We ran HSE06 hybrid DFT on the Fe$_\text{Ta}$ defect in LiNbO3-type lithium metatantalate and found that its nearest-neighbour Fe–O distance, charge state 0 is 1.76 Å, its off-centre displacement of the Fe atom at charge 0 is 0.01 Å, its nearest-neighbour Fe–O distance, charge state -2 is 1.94 Å, its off-centre displacement of the Fe atom at charge -2 is 0.03 Å, its nearest-neighbour Fe–O distance, charge state -3 is 2.02 Å and its off-centre displacement of the Fe atom at charge -3 is 0.04 Å.